formula	theory	adatom–Nb bond length (shortest) at the most stable site [Å]	adatom height at the lowest-energy site, relative to the outermost atom of the clean surface [Å]	q<sub>Bader</sub> at the most stable adsorption site [e]	abs(m<sub>s</sub>) of the adatom from Hirshfeld partitioning, lowest-energy adsorption site [μB]
H_1 on Nb(110)	r2SCAN+rVV10	2.03	1.08	-0.61	0.00